Calculated properties

Within r2SCAN+rVV10, the band of the wag of NH2 bonded to Mo and N (one mode per cell) at the reacting site after the step N2H4 → NHNH2* + H* (N2H4 dissociates at a bond to H) on Mo(110), with half a layer of O in threefold hollows (2×1) (1.1 nm² cell) (remark: the product may have lower forms) is found to have a share of the named motion in the band of 70 %.

Within G0W0@ωB97X-D3(BJ)//ωB97X-D3(BJ), gaseous AlH2(hmds) (name: (bis(trimethylsilyl)amido)dihydridoaluminium) (remark: not checked against measurements) is found to have a binding energy of occupied level 14 (counted from the highest, with levels of like energy grouped) of 15.6 eV, a binding energy of occupied level 15 (counted from the highest, with levels of like energy grouped) of 16.4 eV, a binding energy of occupied level 16 (counted from the highest, with levels of like energy grouped) of 22.0 eV, a binding energy of occupied level 17 (counted from the highest, with levels of like energy grouped) of 22.6 eV, a binding energy of occupied level 18 (counted from the highest, with levels of like energy grouped) of 22.9 eV and a binding energy of occupied level 19 (counted from the highest, with levels of like energy grouped) of 24.9 eV.

Within transition-state theory on RPBE with PBEsol's prefactor, the isolated Ag adatom on Hf(0001) at an A step (square microfacet) (remark: the same calculation in r2SCAN+rVV10 missed its lab check on barriers; the slab's magnetism may be an artefact) is found to have a rate per path of hopping on the terrace (25 °C) of 9.7e+09 s⁻¹ and a rate per path of hopping on the terrace (100 °C) of 2.6e+10 s⁻¹.

Within HSE06 on r2SCAN geometries, an O atom (bonded to 3 In; to 4 In without the defect; 3.81 Å from the defect) at interstitial H (charge +1; as a hydroxyl; nearest metals In at 2.3 Å, In at 2.6 Å, In at 2.7 Å, In at 2.9 Å and In at 3.3 Å) in amorphous InGaZnO_x (In/Ga/Zn molar ratio 3/1/1) (remark: such values missed their lab check; a learned potential made the glass; includes a lasting rearrangement of the glass) is found to have a quadrupole coupling C_Q of ¹⁷O of 4.16 MHz.

the aqueous cleavage of the Si-O bond of SiF3-OSiH3 (a cluster model of SiO2) by acid hydrolysis with H3O⁺ (4 further explicit waters, etchant at 1 mol/L, associative path) was studied in LC-ωPBE-D3(BJ)/SMD//B3LYP-D4 (remark: this method missed its lab check; probably too high, as the hydronium must stay beside the bond), where its Gibbs energy barrier at 25 °C (largest rise from the reactants or any minimum reached first) equals 53.7 kJ/mol and its log10 of the Eyring rate per bond in s⁻¹ (25 °C, 1 mol/L of etchant) equals 3.4.

The removal of one surface atom as SiBr4(g) on Br-for-H exchanged 4H-SiC(0001) (12.2 per nm²) starting from one H on every top Si (0.98 nm² cell) was studied in HSE06//r2SCAN+rVV10 (remark: not checked against measurements; a rebuilt layer, which a real surface needn't reach; an upper bound; on the hexagonally stacked one of this polytype's two terraces), where its removal energy (at the easiest site found, with any ligands taken from the surface) equals -0.91 eV.

A W dopant on a Hf site adjacent to an O interstitial in HZO (Pc) (polar orthorhombic phase, Hf and Zr in alternate (001) planes, charge 0, at a 3-fold site of O, C1 symmetry, local vibrational mode: the 2nd highest of 2, mostly of atoms other than the defect's O) was studied in r²SCAN (remark: may lie within the host's longitudinal optical band), where its share of the mode's kinetic energy (on an O 2.44 Å from the defect's O) equals 0.37, its share of the mode's kinetic energy (on a nearby O) equals 0.18, its share of the mode's kinetic energy (on an O 2.28 Å from the defect's O) equals 0.10, its share of the mode's kinetic energy (on the defect's O) equals 0.08 and its share of the mode's kinetic energy (on an O 2.72 Å from the defect's O) equals 0.04.

Within r2SCAN+rVV10//rev-vdW-DF2, Cu(P(CH3)3)(acac) adsorbed on Al-terminated θ-CuAl2(001) precovered with 15.9 Al per nm² (1.83 nm² cell, acac: acetylacetonate) (remark: the same calculation in rev-vdW-DF2 missed its lab check on clean surfaces; an adsorbed state may be short-lived; a bond is so stretched that an adsorbate may be little more than its pieces; the clean surface was searched harder than the layer; it binds differently on the clean surface) is found to have a change in adsorption energy from the clean surface (positive if weaker) of 0.74 eV.

The band of the rock of CH3 bonded to two Si (mixed with the umbrella of CH3 bonded to two Si; one mode per cell) at the reacting site after the step SiMe3(NMe2) → SiMe3* + NMe2* on pristine (0001) face of beta-Si₃N₄ (1.5 nm² cell) was studied in r2SCAN+rVV10 (remark: such values missed their lab check in r2SCAN+rVV10; the product may have lower forms), where its harmonic wavenumber equals 1142 cm-1 and its harmonic wavenumber with D in place of H equals 841 cm-1.

Within transition-state theory with Eckart tunneling on CCSD(T)//ωB97X-D3(BJ), the exchange reaction NiHCl(g) + SiH₄(g) → NiH₂(g) + SiH₃Cl(g) (remark: not checked against measurements; a large T1 diagnostic; its basis overbinds saddles with such heavy atoms, so the barrier is probably too low) is found to have a log10 of the rate constant in cm³ molecule⁻¹ s⁻¹ (100 °C, high-pressure limit) of -19.7, a log10 of the rate constant in cm³ molecule⁻¹ s⁻¹ (200 °C, high-pressure limit) of -18.1, a log10 of the rate constant in cm³ molecule⁻¹ s⁻¹ (300 °C, high-pressure limit) of -17.0 and a log10 of the rate constant in cm³ molecule⁻¹ s⁻¹ (400 °C, high-pressure limit) of -16.3.

polar o-ZrO₂ co-doped on the cation sublattice with Ca (3.12%) and W (3.12%) (stress-free, one quasi-random Zr30CaWO64 cell, single domain, axis 1 the long one and 3 along the polarization as counted from fluorite) was studied in r2SCAN+rVV10 (remark: not checked against measurements), where its piezoelectric constant d33 equals -2.8 pm/V, its piezoelectric constant d31 equals -4.1 pm/V, its piezoelectric constant d32 equals -2.9 pm/V, its piezoelectric constant d15 equals -3.4 pm/V, its piezoelectric constant d24 equals 8.7 pm/V and its piezoelectric constant d33,f of a clamped film (along c) equals -4.89 pm/V.

Co diffusion along the coincidence interface of Ru(0001) with Si-terminated 3C-SiC(111) (matched at 4:3 surface cells, rotated by 30°, SiC strained by 1.4% and 1.4%) was studied in GGA-PBEsol (remark: the same calculation in r2SCAN missed its lab check; an idealized interface), where its activation energy including any defect formation (along [2-1-10]) equals 3.09 eV, its activation energy including any defect formation (along [01-10]) equals 3.09 eV, its activation energy in the easiest direction minus the bulk's equals -2.10 eV and its activation energy in the easiest direction minus the bulk's, plus the segregation energy equals -2.42 eV.

A Zn atom (bonded to 4 O; 3.74 Å from the defect) at an O vacancy with one H 2.3 Å away (charge +1; as H on metal; the missing O was bonded to 1 In, 1 Ga and 1 Zn; the metals nearest to the vacant site are In at 2.1 Å, Zn at 2.4 Å, Ga at 3.3 Å, In at 3.5 Å and Zn at 3.7 Å) in amorphous InGaZnO₄ with a low mass density of 5.24 g cm⁻³ was studied in LAK on r2SCAN geometries (remark: such values missed their lab check; a learned potential made the glass; includes a lasting rearrangement of the glass; the sign means little, as η is near 1), where its quadrupole coupling C_Q of ⁶⁷Zn equals 18.2 MHz.

Within r2SCAN on r2SCAN+rVV10 geometries, a Mo atom (bonded to O and 4 Cl, and to 2 Co of the surface) of intact adsorbed MoOCl4 on clean Co(0001) (coverage 1.19 per nm²) (remark: at best metastable, as a reacted form is lower) is found to have a Bader charge of Mo (ground state) of 1.57 e and a local spin moment of Mo (ground state) of -1.53 μB.

A surface Cu atom (bonded to 8 Cu, and to C of the adsorbate; 0.1 Å above the adsorbate-free surface's top heavy atom; one of 3 alike) beside intact adsorbed Ru(EtCp)2 on clean Cu(100) (coverage 0.99 per nm²) was studied in RPBE ΔSCF on r2SCAN+rVV10 geometries (remark: its lab check passed, but had no case like this; partly dissociated, with a bond stretched by over 18%), where its core-level Cu 2p3/2 binding energy (from the Fermi level, calibrated to one measured line) equals 932.65 eV and its core-level Cu 2p3/2 binding-energy shift (relative to the substrate's own line) equals -0.16 eV.

Within HSE06 on r2SCAN geometries, Au on Al's site at the Sb core of the 30° Shockley partial in AlSb (F-43m) (Burgers vector 1/6⟨112⟩, line along ⟨110⟩, glide plane (111), core structure: glide set, with its core atoms paired along the line, one defect per 17.5 Å of line) (remark: not checked against measurements) is found to have a most stable charge state (at the core, Fermi level at mid-gap) of -1 e, a most stable charge state (in the bulk, Fermi level at mid-gap) of -2 e, a transition level above the bulk valence band (+1/0, in the bulk) of 0.07 eV, a transition level above the bulk valence band (0/-1, in the bulk) of 0.40 eV and a transition level above the bulk valence band (-1/-2, in the bulk) of 0.74 eV.